1. Zr3Co6Ga2 (Im-3m, no. 229): r²SCAN shortest Co–Ga distance 2.42 Å, shortest Zr–Co distance 2.67 Å
2. K5NbO5 (C2/c): r²SCAN shortest Nb–O distance 1.92 Å, shortest K–O distance 2.55 Å
3. SrSi (Cmcm, no. 63): r²SCAN shortest Si–Si distance 2.43 Å, shortest Sr–Si distance 3.27 Å
4. ScPd2Al (P4/mmm): r²SCAN shortest Pd–Al distance 2.67 Å, shortest Sc–Pd distance 2.84 Å
5. Na2PuGeTe4 (P2/m, no. 10): r2SCAN+rVV10 shortest Ge–Te distance 3.00 Å, shortest Pu–Te distance 3.03 Å, shortest Na–Te distance 3.20 Å
6. Ba2LaPtO6 (Fm-3m): r²SCAN shortest Pt–O distance 1.97 Å, shortest La–O distance 2.32 Å, shortest Ba–O distance 3.04 Å
7. Ti6CS2 (C2/m, no. 12): r²SCAN shortest Ti–C distance 2.10 Å, shortest Ti–S distance 2.45 Å
8. Ca3Pd7Ge4 (C2/m): r²SCAN shortest Pd–Ge distance 2.49 Å, shortest Ca–Ge distance 2.99 Å, shortest Ca–Pd distance 2.99 Å
9. C4H10N2S (P21/c, no. 14): r2SCAN+rVV10 shortest H–N distance 1.02 Å, shortest C–H distance 1.09 Å, shortest C–N distance 1.35 Å, shortest C–S distance 1.70 Å
10. La4Ni3Ir (Pmm2, no. 25): r²SCAN shortest Ni–Ni distance 2.63 Å, shortest Ni–Ir distance 2.82 Å, shortest La–Ni distance 2.95 Å, shortest La–Ir distance 2.97 Å
11. La5Co2Te2 (Cmcm): r2SCAN+rVV10 shortest Co–Co distance 2.30 Å, shortest La–Co distance 2.92 Å, shortest La–Te distance 3.29 Å
12. Pd5ZnAs (P4/mmm, no. 123): r²SCAN shortest Pd–As distance 2.49 Å, shortest Pd–Pd distance 2.76 Å, shortest Pd–Zn distance 2.76 Å
13. La2ZnSi (Fm-3m, no. 225): r²SCAN shortest La–Si distance 3.22 Å, shortest La–Zn distance 3.22 Å
14. Ca2Ir2P (C2/c): r²SCAN shortest Ir–P distance 2.33 Å, shortest Ca–Ir distance 2.98 Å
15. DyAgSe2 (I41md): r²SCAN shortest Dy–Se distance 2.83 Å, shortest Ag–Se distance 2.84 Å
16. LiTbS2 (R-3m, no. 166): r²SCAN shortest Li–S distance 2.74 Å, shortest Tb–S distance 2.74 Å
17. WCrNiIr (Pmmm, no. 47): r²SCAN shortest Ni–Ir distance 2.61 Å, shortest W–Cr distance 2.61 Å
18. In4SnS7 (Pc, no. 7): r2SCAN+rVV10 shortest In–S distance 2.40 Å, shortest Sn–S distance 2.65 Å
19. Sr4N2HI (R-3m): r²SCAN shortest Sr–N distance 2.63 Å, shortest Sr–H distance 2.87 Å, shortest Sr–I distance 3.44 Å
20. K2NaPuF8 (I4/mmm, no. 139): r²SCAN shortest Pu–F distance 2.18 Å, shortest Na–F distance 2.48 Å, shortest K–F distance 2.65 Å
21. C22H14Cl2F4N6O2Zn (C2, no. 5): r2SCAN+rVV10 shortest N–H distance 1.02 Å, shortest C–H distance 1.08 Å, shortest C–O distance 1.22 Å, shortest C–N distance 1.32 Å, shortest C–F distance 1.35 Å, shortest Zn–N distance 2.05 Å
22. Rb2PbPuBr8 (P2/m, no. 10): r2SCAN+rVV10 shortest Pu–Br distance 2.74 Å, shortest Pb–Br distance 2.91 Å, shortest Rb–Br distance 3.29 Å
23. Sr3Pd2Ag3 (Cmcm, no. 63): r²SCAN shortest Pd–Ag distance 2.72 Å, shortest Sr–Ag distance 3.21 Å
24. RbGaBr3 (P21/c, no. 14): r2SCAN+rVV10 shortest Ga–Br distance 2.38 Å, shortest Ga–Ga distance 2.38 Å, shortest Rb–Br distance 3.42 Å
25. Na2NiF4 (Pbca): r2SCAN+U shortest Ni–F distance 1.98 Å, shortest Na–F distance 2.21 Å
26. RbGaAl2I8 (P-3, no. 147): r2SCAN+rVV10 shortest Al–I distance 2.54 Å, shortest Ga–I distance 3.22 Å, shortest Rb–I distance 4.22 Å
27. Pt2Bi3 (R-3c, no. 167): r2SCAN+rVV10 shortest Pt–Bi distance 2.74 Å
28. SrRh2B2 (I4/mmm): r²SCAN shortest Rh–B distance 2.10 Å, shortest Sr–Rh distance 3.29 Å
29. NaV5Te8 (Cm, no. 8): r2SCAN+rVV10 shortest V–Te distance 2.60 Å, shortest Na–Te distance 3.38 Å
30. CsYGeBr6 (P312, no. 149): r2SCAN+rVV10 shortest Y–Br distance 2.79 Å, shortest Ge–Br distance 2.80 Å, shortest Cs–Br distance 3.56 Å
31. Li4Cr3V3W2O16 (P1, no. 1): r2SCAN+U shortest Li–O distance 1.76 Å, shortest W–O distance 1.89 Å, shortest Cr–O distance 1.94 Å, shortest V–O distance 1.95 Å
32. Gd3Mg2Au3In (Amm2): r²SCAN shortest Mg–Au distance 2.74 Å, shortest Au–In distance 2.88 Å, shortest Gd–Au distance 3.06 Å